## monoclinic HfO2 (space group No. 14), interstitial magnesium, charge state +2
r²SCAN results
on-site force constant of Mg along the softest direction: 6.1 eV/Å²
intermediate principal value of the onsite force-constant tensor Φ_ii of the magnesium atom: 19.9 eV/Å²
Mg self-force constant along the stiffest principal axis: 28.6 eV/Å²